Calculated properties

rev-vdW-DF2 gives ordered LiAl₀.₅Ga₀.₅I₄ in I4̄2m, #121 (remark: doubtful: the cell and its end members may not have kept one structure) a mixing energy relative to LiGaI₄ and LiAlI₄ in the P4̄m2 structure of -4.085 meV per atom.